First-principles data

With r²SCAN + a Boltzmann size-effect model, we obtain for HfRh3 (space group Pm-3m) ((001) top surface, current in that plane and perpendicular to [100], single crystal with fully diffuse surfaces) (remark: not checked against measurements; its bulk resistivity comes from a calculation that missed its lab check) a square-wire resistivity at 295 K (5 nm wide) of 23.8 μΩ cm, a square-wire resistivity at 295 K (10 nm wide) of 17.6 μΩ cm and a square-wire resistivity at 295 K (20 nm wide) of 14.4 μΩ cm.
Calculations on AuCu3-type MgPd₃ (J ∥ [101̄] on (111), single crystal, Fuchs-Sondheimer-type diffuse surfaces with p = 0) with r²SCAN + a Boltzmann size-effect model (remark: not checked against measurements; its bulk resistivity comes from a calculation that missed its lab check) yield a square-wire resistivity at 295 K (5 nm wide) of 27.1 μΩ cm, a square-wire resistivity at 295 K (10 nm wide) of 18.1 μΩ cm and a square-wire resistivity at 295 K (20 nm wide) of 13.2 μΩ cm.
Calculations on ThCr2Si2-type ScCo₂Si₂ (single-crystalline, (001) top surface, in-plane current with I ⟂ [100], specularity parameter p = 0 at all surfaces) with r²SCAN + a Boltzmann size-effect model (remark: not checked against measurements; its bulk resistivity comes from a calculation that missed its lab check) yield a square-wire resistivity at 295 K (5 nm wide) of 57.9 μΩ cm, a square-wire resistivity at 295 K (10 nm wide) of 38.5 μΩ cm and a square-wire resistivity at 295 K (20 nm wide) of 28.3 μΩ cm.
Calculations on Li2PtIn (space group F-43m) ((111) top surface, current along [10-1], single crystal with fully diffuse surfaces) with r²SCAN + a Boltzmann size-effect model (remark: not checked against measurements; its bulk resistivity comes from a calculation that missed its lab check) yield a square-wire resistivity at 295 K (5 nm wide) of 27.4 μΩ cm, a square-wire resistivity at 295 K (10 nm wide) of 17.9 μΩ cm and a square-wire resistivity at 295 K (20 nm wide) of 13.2 μΩ cm.
Calculations on L12 TiIr3 (space group Pm-3m) ((111) top surface, current in that plane and perpendicular to [10-1], single crystal with fully diffuse surfaces) with r²SCAN + a Boltzmann size-effect model (remark: not checked against measurements; its bulk resistivity comes from a calculation that missed its lab check) yield a square-wire resistivity at 295 K (5 nm wide) of 28.5 μΩ cm, a square-wire resistivity at 295 K (10 nm wide) of 20.5 μΩ cm and a square-wire resistivity at 295 K (20 nm wide) of 16.4 μΩ cm.
Calculations on Pd2 Si2 Y1 (space group I4/mmm) (monocrystalline, zero surface specularity, mean over crystallographic orientations) with r²SCAN + a Boltzmann size-effect model (remark: not checked against measurements; its bulk resistivity comes from a calculation that missed its lab check) yield a square-wire resistivity at 295 K (5 nm wide) of 42.1 μΩ cm, a square-wire resistivity at 295 K (10 nm wide) of 29.2 μΩ cm, a square-wire resistivity at 295 K (20 nm wide) of 22.7 μΩ cm and a square-wire resistivity at 295 K (50 nm wide) of 18.9 μΩ cm.
Calculations on CrB-type ZrAl (monocrystalline, zero surface specularity, mean over crystallographic orientations) with r²SCAN + SOC + a Boltzmann size-effect model (remark: not checked against measurements; its bulk resistivity comes from a calculation that missed its lab check) yield a square-wire resistivity at 295 K (5 nm wide) of 72.4 μΩ cm, a square-wire resistivity at 295 K (10 nm wide) of 53.8 μΩ cm, a square-wire resistivity at 295 K (20 nm wide) of 44.7 μΩ cm and a square-wire resistivity at 295 K (50 nm wide) of 39.6 μΩ cm.
Calculations on PdAl (space group P213) (averaged over orientations, single crystal with fully diffuse surfaces) with RPBE + a Boltzmann size-effect model (remark: not checked against measurements; its bulk resistivity comes from a calculation that missed its lab check; leaves out conduction by topological surface states) yield a square-wire resistivity at 295 K (5 nm wide) of 49.0 μΩ cm, a square-wire resistivity at 295 K (10 nm wide) of 31.4 μΩ cm, a square-wire resistivity at 295 K (20 nm wide) of 22.4 μΩ cm and a square-wire resistivity at 295 K (50 nm wide) of 17.0 μΩ cm.
With r²SCAN + a Boltzmann size-effect model, we obtain for L12 scandium trialuminide (space group Pm3̄m) (J ∥ [100] on (001), single crystal, Fuchs-Sondheimer-type diffuse surfaces with p = 0) (remark: not checked against measurements; its bulk resistivity comes from a calculation that missed its lab check) a square-wire resistivity at 295 K (5 nm wide) of 38.3 μΩ cm, a square-wire resistivity at 295 K (10 nm wide) of 22.0 μΩ cm and a square-wire resistivity at 295 K (20 nm wide) of 13.8 μΩ cm.
Calculations on Li (metallic lithium) (space group Im3̄m) (J ∥ [100] on (001), single crystal, Fuchs-Sondheimer-type diffuse surfaces with p = 0) with r²SCAN + a Boltzmann size-effect model (remark: not checked against measurements) yield a square-wire resistivity at 295 K (5 nm wide) of 24.6 μΩ cm, a square-wire resistivity at 295 K (10 nm wide) of 16.8 μΩ cm and a square-wire resistivity at 295 K (20 nm wide) of 13.1 μΩ cm.
With PBEsol + a Boltzmann size-effect model, we obtain for TiAl3-type TaNi₃ (monocrystalline, zero surface specularity, mean over crystallographic orientations) (remark: not checked against measurements; its bulk resistivity comes from a calculation that missed its lab check) a square-wire resistivity at 295 K (5 nm wide) of 36.8 μΩ cm, a square-wire resistivity at 295 K (10 nm wide) of 23.1 μΩ cm, a square-wire resistivity at 295 K (20 nm wide) of 16.1 μΩ cm and a square-wire resistivity at 295 K (50 nm wide) of 12.0 μΩ cm.
Calculations on C1 Ru3 Sc1 (space group Pm3̄m) (single-crystalline, (001) top surface, in-plane current with I ⟂ [100], specularity parameter p = 0 at all surfaces) with r²SCAN + a Boltzmann size-effect model (remark: not checked against measurements; its bulk resistivity comes from a calculation that missed its lab check) yield a square-wire resistivity at 295 K (5 nm wide) of 47.6 μΩ cm, a square-wire resistivity at 295 K (10 nm wide) of 30.0 μΩ cm and a square-wire resistivity at 295 K (20 nm wide) of 21.2 μΩ cm.
With r²SCAN + a Boltzmann size-effect model, we obtain for Ca2MgPt2 (space group Immm) ((001) top surface, current along [100], single crystal with fully diffuse surfaces) (remark: not checked against measurements; its bulk resistivity comes from a calculation that missed its lab check) a square-wire resistivity at 295 K (5 nm wide) of 29.0 μΩ cm, a square-wire resistivity at 295 K (10 nm wide) of 18.5 μΩ cm and a square-wire resistivity at 295 K (20 nm wide) of 13.1 μΩ cm.
With PBEsol + a Boltzmann size-effect model, we obtain for SnP (space group I4mm) (averaged over orientations, single crystal with fully diffuse surfaces) (remark: not checked against measurements; its bulk resistivity comes from a calculation that missed its lab check) a square-wire resistivity at 295 K (5 nm wide) of 58.3 μΩ cm, a square-wire resistivity at 295 K (10 nm wide) of 35.5 μΩ cm, a square-wire resistivity at 295 K (20 nm wide) of 23.9 μΩ cm and a square-wire resistivity at 295 K (50 nm wide) of 17.0 μΩ cm.
Calculations on NiSi (space group Pmmn) ((010) top surface, current in that plane and perpendicular to [100], single crystal with fully diffuse surfaces, with the a axis shorter than b) with r²SCAN + a Boltzmann size-effect model (remark: not checked against measurements; its bulk resistivity comes from a calculation that missed its lab check) yield a square-wire resistivity at 295 K (5 nm wide) of 19.7 μΩ cm, a square-wire resistivity at 295 K (10 nm wide) of 13.5 μΩ cm and a square-wire resistivity at 295 K (20 nm wide) of 10.3 μΩ cm.
Calculations on fluorite-type AuGa₂ (single-crystalline, (111) top surface, in-plane current with I ⟂ [101̄], specularity parameter p = 0 at all surfaces) with r²SCAN + a Boltzmann size-effect model (remark: not checked against measurements; its bulk resistivity comes from a calculation that missed its lab check) yield a square-wire resistivity at 295 K (5 nm wide) of 31.2 μΩ cm, a square-wire resistivity at 295 K (10 nm wide) of 20.6 μΩ cm and a square-wire resistivity at 295 K (20 nm wide) of 15.2 μΩ cm.
With r²SCAN + a Boltzmann size-effect model, we obtain for hexagonal ReB2 (space group P63/mmc) ((10-11) top surface, current along [-12-10], single crystal with fully diffuse surfaces) (remark: not checked against measurements; its bulk resistivity comes from a calculation that missed its lab check) a square-wire resistivity at 295 K (5 nm wide) of 44.5 μΩ cm, a square-wire resistivity at 295 K (10 nm wide) of 28.5 μΩ cm and a square-wire resistivity at 295 K (20 nm wide) of 20.4 μΩ cm.
With r²SCAN + a Boltzmann size-effect model, we obtain for Pd2B (space group Pnnm) ((110) top surface, current in that plane and perpendicular to [001], single crystal with fully diffuse surfaces) (remark: not checked against measurements; its bulk resistivity comes from a calculation that missed its lab check) a square-wire resistivity at 295 K (5 nm wide) of 22.6 μΩ cm, a square-wire resistivity at 295 K (10 nm wide) of 15.7 μΩ cm and a square-wire resistivity at 295 K (20 nm wide) of 12.1 μΩ cm.
With r²SCAN + a Boltzmann size-effect model, we obtain for δ-AuSn (J ∥ [112̄0] on (0001), single crystal, Fuchs-Sondheimer-type diffuse surfaces with p = 0) (remark: not checked against measurements; its bulk resistivity comes from a calculation that missed its lab check) a square-wire resistivity at 295 K (5 nm wide) of 33.7 μΩ cm, a square-wire resistivity at 295 K (10 nm wide) of 22.0 μΩ cm and a square-wire resistivity at 295 K (20 nm wide) of 16.2 μΩ cm.
Calculations on hexagonal pentatitanium trisilicide (single-crystalline, (101̄0) top surface, in-plane current with I ⟂ [0001], specularity parameter p = 0 at all surfaces) with r²SCAN + a Boltzmann size-effect model (remark: not checked against measurements; its bulk resistivity comes from a calculation that missed its lab check) yield a square-wire resistivity at 295 K (5 nm wide) of 111 μΩ cm, a square-wire resistivity at 295 K (10 nm wide) of 84.9 μΩ cm and a square-wire resistivity at 295 K (20 nm wide) of 72.2 μΩ cm.
With r²SCAN + a Boltzmann size-effect model, we obtain for L12 trinickel silicide (single-crystalline, (110) top surface, in-plane current with I ⟂ [001], specularity parameter p = 0 at all surfaces) (remark: not checked against measurements; its bulk resistivity comes from a calculation that missed its lab check) a square-wire resistivity at 295 K (5 nm wide) of 83.8 μΩ cm, a square-wire resistivity at 295 K (10 nm wide) of 60.3 μΩ cm and a square-wire resistivity at 295 K (20 nm wide) of 47.8 μΩ cm.
With RPBE + a Boltzmann size-effect model, we obtain for Au1 In1 Li2 (space group F4̄3m) (monocrystalline, zero surface specularity, mean over crystallographic orientations) (remark: not checked against measurements; its bulk resistivity comes from a calculation that missed its lab check; the phonons aren't converged) a square-wire resistivity at 295 K (5 nm wide) of 32.2 μΩ cm, a square-wire resistivity at 295 K (10 nm wide) of 22.0 μΩ cm, a square-wire resistivity at 295 K (20 nm wide) of 16.9 μΩ cm and a square-wire resistivity at 295 K (50 nm wide) of 14.0 μΩ cm.
Calculations on B2 ScCu (space group Pm3̄m) (single-crystalline, (111) top surface, in-plane current with I ⟂ [101̄], specularity parameter p = 0 at all surfaces) with r²SCAN + a Boltzmann size-effect model (remark: not checked against measurements; its bulk resistivity comes from a calculation that missed its lab check) yield a square-wire resistivity at 295 K (5 nm wide) of 42.0 μΩ cm, a square-wire resistivity at 295 K (10 nm wide) of 31.6 μΩ cm and a square-wire resistivity at 295 K (20 nm wide) of 26.8 μΩ cm.
Calculations on Mo1 Pt2 (space group Immm) (J ∥ [11̄0] on (111), single crystal, Fuchs-Sondheimer-type diffuse surfaces with p = 0) with PBEsol + a Boltzmann size-effect model (remark: not checked against measurements; its bulk resistivity comes from a calculation that missed its lab check; the lattice has imaginary phonons at 295 K in one or more functionals) yield a square-wire resistivity at 295 K (5 nm wide) of 32.4 μΩ cm, a square-wire resistivity at 295 K (10 nm wide) of 23.4 μΩ cm and a square-wire resistivity at 295 K (20 nm wide) of 18.8 μΩ cm.